crystal; space group; case; functional; remark; E_surf [J/m2]
LiPtBi; P63/mmc; (0001) surface; r²SCAN+rVV10; -; 0.66
Zr2Ru5Ga2; #63; (191) facet; r2SCAN; -; 2.04
LaBi2Cu3O3S3; #59; (012) facet; r2SCAN; -; 0.59
SrLuGa3S7; #159; (2-1-12) facet; r²SCAN+rVV10; perhaps lowered by a distortion; 0.59
MgSiO3 perovskite; -; (111) facet; r2SCAN; -; 1.15
Cs5RbPtTe2; #6; (21-1) facet; r²SCAN+rVV10; -; 0.29
La2SnS5; Pbam; (221) surface; r²SCAN+rVV10; -; 0.76
Mg2MnN2; #73; (010) facet; r²SCAN+rVV10; -; 2.11